1. Ca1 Ga2 Mg1 in Fm-3m, no. 225, Zn(Mg) defect, 1 in 8: PET-OMat-S (machine-learned potential) substitution energy 0.36 eV
2. Pb4CdSe2Te3 in Cm: r2SCAN volume 31.3 Å³ per atom
3. Cu4 Ni3 in C2/m, no. 12, (100) surface plane, 12.3 Å film: PBEsol computed band gap 0.00 eV
4. Ge2 Se1 Te1 in Pmc21, no. 26: GW (G₀W₀@r²SCAN) computed band gap 0.88 eV
5. Ag1 As4 Ba4 Cu2 Li1 in Cm, no. 8: r2SCAN mean electron mass 0.20 electron masses
6. Ag1 N1 O3 in P21212, no. 18, (001) surface plane, 5.1 Å film: HSE06 computed smallest direct gap 4.707 eV
7. Ba3 Ge4 Pd2, (110)-cut slab, about 8 Å thick (on the ordered crystal's own axes), with Zn for the outermost Pd: rev-vdW-DF2 work function 3.18 eV
8. Cu1 O1 P1 U1 in P4/nmm, no. 129, (100) surface plane, 3.7 Å film: HSE06 (remark: doubtful: it includes the strain energy of another functional's geometry) surface energy 1.21 J/m²
9. Heusler VNi2Al, Fe(Ni) defect, 1 in 16: r2SCAN (remark: doubtful) density of states within about 0.4 eV of the Fermi level 0.923 states/eV per atom, spin polarisation near the Fermi level 1.45 %, net spin moment of the cell 3.25 μB, largest spin moment on one atom 2.104 μB
10. As1 In5 N1 P3 in Cm, no. 8, (010) surface plane, 8.1 Å film: HISS electron affinity 3.97 eV
11. O4 Pb3 in Pbam, no. 55, (100) surface plane, 6.8 Å film: HSE06 electron affinity 4.01 eV
12. Bi1 Mg14 Mn1 in P-6m2, no. 187, Mn(i)⁰ defect, 32-atom cell, from the pure elements: SevenNet-l3i5 (machine-learned potential) defect formation energy 1.74 eV
13. monazite-type CaSeO4 in P21/c, no. 14, Va(Ca)⁰ defect, 24-atom cell: HSE06 (remark: doubtful: a hybrid seldom loses a moment, so this one has probably kept a false state from its start) computed widest gap near the Fermi level 3.183 eV, computed gap between filled and empty levels 0.183 eV, net spin moment of the cell 0.000 μB, largest spin moment on one atom 0.572 μB
14. Mn3AgN in P-4m2, neutral N-on-Ag antisite, 30-atom cell: HSE06 density of states within about 0.4 eV of the Fermi level 0.272 states/eV per atom, spin polarisation near the Fermi level -4.48 %, net spin moment of the cell 0.305 μB, largest spin moment on one atom 3.863 μB
15. BaFeO6I in P312, (11-20) surface, 7.9 Å film: HSE12s (remark: not the ground state) ionization potential 7.01 eV
16. InGa4As4Sb in Imm2, (100) surface, 8.3 Å film: N12 (remark: doubtful: it includes the strain energy of another functional's geometry) surface energy 0.49 J/m²
17. Nb1 Ta6 in R-3, no. 148: SevenNet-0 (machine-learned potential) volume 18.3 Å³ per atom
18. At1 Fr1 in Pm-3m, no. 221, (110) surface plane, 9.9 Å film: PBEsol ionization potential 4.70 eV
19. Ba2 O3 Sr1 in Immm, no. 71: r2SCAN volume 19.9 Å³ per atom
20. In8PAs6Sb in Pmm2, neutral In vacancy (next to 2 As, 1 P and 1 Sb), 32-atom cell, from the pure elements: PBEsol (remark: doubtful) defect formation energy 2.38 eV
21. beta-Y2Si2O7 in C2/m, no. 12, Ag(Y) defect, 25% Ag: HSE06 computed widest gap near the Fermi level 3.819 eV, computed gap between filled and empty levels 1.450 eV, net spin moment of the cell 2 μB, largest spin moment on one atom 0.858 μB
22. Ge2 La1 Ni1 Zn1 in I-4m2, no. 119: PBEsol density of states within about 0.2 eV of the Fermi level 0.289 states/eV per atom, shear modulus (Hill average) 48.60 GPa, Young's modulus (Hill average) 126.5 GPa, elastic constant C11 186.1 GPa, elastic constant C12 56.61 GPa, elastic constant C13 75.06 GPa
23. Au1 Pt3 Si4 Sr2 in P-4m2, no. 115: AM05 density of states within about 0.4 eV of the Fermi level 0.430 states/eV per atom
24. Ag4 Au3 Sn2 in C2/m, no. 12, Va(Au)⁰ defect (next to 8 Ag and 4 Sn), 36-atom cell: r2SCAN density of states within about 0.4 eV of the Fermi level 0.304 states/eV per atom
25. Ag1 Co3 Nb2 in Ama2, no. 40, Ag(Co)⁰ defect (site 1 of 3), 36-atom cell, from the pure elements: r2SCAN (remark: doubtful: it includes the strain energy of another functional's geometry) defect formation energy 1.13 eV
26. Cu5 Pt3 in Cmmm, no. 65, Cu(Pt)⁰ defect (next to 8 Cu and 4 Pt), 32-atom cell: HISS density of states within about 0.4 eV of the Fermi level 0.296 states/eV per atom
27. H1 Hf1 N1 in F-43m, no. 216, (110) surface plane, 10.4 Å film: PBEsol ionization potential 4.48 eV
28. Al1 La14 Sn1 in P4/mmm, no. 123, He(i)⁰ defect, 32-atom cell, from the pure elements: r²SCAN+SOC (remark: doubtful: it includes the strain energy of another functional's geometry) defect formation energy 1.23 eV
29. S2 Se2 Ta1 W1 in Pm, no. 6: rev-vdW-DF2 density of states within about 0.4 eV of the Fermi level 0.403 states/eV per atom
30. Hf1 Ni1 Si1 in R-3m, no. 166, (10-11) surface plane, 7.0 Å film: r2SCAN work function 4.09 eV
31. Co1 Mn1 Ni2 Pt2 in P2/m, no. 10, (001) surface plane, 19.0 Å film: r2SCAN surface energy 1.36 J/m²
32. Cu1 S1 Tl1 in P4/nmm, no. 129, two-dimensional structure, 1 layer: G0W0+BSE binding energy of the lowest direct exciton 0.400 eV, energy of the lowest bright exciton 1.000 eV